non-crystalline Ge28Ag9Te63
functional: r2SCAN with HSE06's shift
remark: a learned potential made the glass
refractive index at 1550 nm: 4.831

non-crystalline Al0.7Hf0.3O0.842N0.538
functional: r2SCAN+rVV10
remark: a learned potential made the glass
density: 5.611 g/cm³
Young's modulus: 181.641 GPa
mean coordination of the cations: 4.734
mean bond length: 1.948 Å
formation energy: -2.567 eV/atom

non-crystalline Ge47Si13Sb9Te31
functional: r2SCAN+rVV10
remark: a learned potential made the glass; its conductivities tend to be high
Cahill-Pohl minimum thermal conductivity at 300 K: 0.39 W/(m K)
Cahill-Pohl minimum thermal conductivity at high temperature: 0.40 W/(m K)
longitudinal speed of sound: 3.15 km/s
transverse speed of sound: 1.80 km/s

non-crystalline Ge22Sb14Sn5Se59
functional: r2SCAN+rVV10
remark: a learned potential made the glass
electronic dielectric constant: 8.95
static dielectric constant: 18.3

non-crystalline 71ZrO2–16.1Nb2O5–12.9Al2O3 (mol%)
functional: r2SCAN+rVV10
remark: a learned potential made the glass
harmonic heat capacity (100 K): 0.183 J/(g K)
harmonic heat capacity (150 K): 0.293 J/(g K)
harmonic heat capacity (200 K): 0.381 J/(g K)
harmonic heat capacity (250 K): 0.447 J/(g K)
harmonic heat capacity (300 K): 0.496 J/(g K)
harmonic heat capacity (400 K): 0.560 J/(g K)

non-crystalline 39.6SnO2–28.6ZrO2–22MgO–9.9Ga2O3 (mol%)
functional: r2SCAN with HSE06's shift
remark: a learned potential made the glass
refractive index at 633 nm: 1.980

amorphous Pb40Te60 oxide
functional: r2SCAN+rVV10
remark: a learned potential made the glass; this method failed its lab check; its conductivities tend to be low
Allen-Feldman thermal conductivity (600 K): 0.436 W/(m K)

non-crystalline 57.3SnO2–24.7Ga2O3–8.7Al2O3–9.3ZnO (mol%)
functional: r2SCAN+rVV10
remark: a learned potential made the glass
Cahill-Pohl minimum thermal conductivity at 300 K: 1.0 W/(m K)
Cahill-Pohl minimum thermal conductivity at high temperature: 1.2 W/(m K)
longitudinal speed of sound: 5.44 km/s
transverse speed of sound: 2.90 km/s

non-crystalline Ge30Se50Te20
functional: r2SCAN+rVV10
remark: a learned potential made the glass
density: 4.54 g/cm³

amorphous La70Hf30 oxide
functional: r2SCAN+rVV10
remark: a learned potential made the glass
harmonic heat capacity (500 K): 0.346 J/(g K)
harmonic heat capacity (600 K): 0.354 J/(g K)

non-crystalline 53HfO2–47ZrO2 (mol%)
functional: r2SCAN+rVV10
remark: a learned potential made the glass; this method failed its lab check; its conductivities tend to be low
Allen-Feldman thermal conductivity at 300 K: 0.897 W/(m K)
thermal diffusivity at 300 K: 0.352 mm²/s

non-crystalline Hf33.33O66.67, bismuth substituting for hafnium, site-averaged
functional: HSE
remark: this method failed its lab check; a learned potential made the glass
transition level above valence band (+1/0): 1.83 eV
transition level below conduction band (+1/0): 3.79 eV
transition level above valence band (0/-1): 1.47 eV
transition level below conduction band (0/-1): 4.15 eV
transition level above valence band (-1/-2): 4.90 eV
transition level below conduction band (-1/-2): 0.72 eV

non-crystalline 57.5Ga2O3–42.5SiO2 (mol%)
functional: r2SCAN+rVV10
remark: a learned potential made the glass
density: 4.244 g/cm³
Young's modulus: 92.011 GPa
mean coordination of the cations: 4.422
mean bond length: 1.830 Å
formation energy: -2.258 eV/atom

non-crystalline 32Ga2O3–24.2In2O3–23.4GeO2–20.3SnO2 (mol%)
functional: r2SCAN+rVV10
remark: a learned potential made the glass
Cahill-Pohl minimum thermal conductivity at 300 K: 0.96 W/(m K)
Cahill-Pohl minimum thermal conductivity at high temperature: 1.1 W/(m K)
longitudinal speed of sound: 5.15 km/s
transverse speed of sound: 2.61 km/s

a-Ti51Hf26Nb18Al5
functional: r²SCAN
remark: a learned potential made the glass; some cells are partly ordered
harmonic heat capacity (100 K): 0.183 J/(g K)
harmonic heat capacity (150 K): 0.227 J/(g K)
harmonic heat capacity (200 K): 0.248 J/(g K)
harmonic heat capacity (250 K): 0.259 J/(g K)
harmonic heat capacity (300 K): 0.265 J/(g K)
harmonic heat capacity (400 K): 0.272 J/(g K)

amorphous Ge68Ti32 oxide
functional: r2SCAN+rVV10
remark: a learned potential made the glass; this method failed its lab check; its conductivities tend to be low
Allen-Feldman thermal conductivity (100 K): 0.416 W/(m K)
Allen-Feldman thermal conductivity (150 K): 0.542 W/(m K)
Allen-Feldman thermal conductivity (200 K): 0.623 W/(m K)
Allen-Feldman thermal conductivity (250 K): 0.680 W/(m K)
Allen-Feldman thermal conductivity (400 K): 0.779 W/(m K)
Allen-Feldman thermal conductivity (500 K): 0.813 W/(m K)

non-crystalline Sb39Ge23Te23Se15
functional: r2SCAN with HSE06's shift
remark: a learned potential made the glass
refractive index at 1550 nm: 4.928

non-crystalline Ti33.33O66.67, yttrium substituting for titanium
functional: HSE
remark: this method failed its lab check; a learned potential made the glass
standard deviation over sites of the transition level above valence band (0/-1): 0.09 eV

non-crystalline 71.8TiO2–28.2Ta2O5 (mol%)
functional: r2SCAN+rVV10
remark: a learned potential made the glass
harmonic heat capacity (100 K): 0.161 J/(g K)
harmonic heat capacity (150 K): 0.250 J/(g K)
harmonic heat capacity (200 K): 0.320 J/(g K)
harmonic heat capacity (250 K): 0.373 J/(g K)
harmonic heat capacity (300 K): 0.413 J/(g K)
harmonic heat capacity (400 K): 0.465 J/(g K)

non-crystalline 41.4HfO2–40.2TiO2–18.3Sc2O3 (mol%)
functional: r²SCAN
remark: a learned potential made the glass
static dielectric constant: 23.581

non-crystalline Hf0.5Ba0.24Si0.18Zr0.08O1.237N0.349
functional: r2SCAN+rVV10
remark: a learned potential made the glass
Cahill-Pohl minimum thermal conductivity at 300 K: 0.76 W/(m K)
Cahill-Pohl minimum thermal conductivity at high temperature: 0.82 W/(m K)
longitudinal speed of sound: 4.36 km/s
transverse speed of sound: 2.29 km/s

amorphous Ge31Sb31Se38
functional: r²SCAN
remark: a learned potential made the glass
static dielectric constant: 26.025

non-crystalline Sb29Ge23S24Se24
functional: r2SCAN+rVV10
remark: a learned potential made the glass
electronic dielectric constant: 11.3
static dielectric constant: 23.6

a-B35Fe35Ni30
functional: r²SCAN
remark: a learned potential made the glass
harmonic heat capacity (500 K): 0.561 J/(g K)
harmonic heat capacity (600 K): 0.575 J/(g K)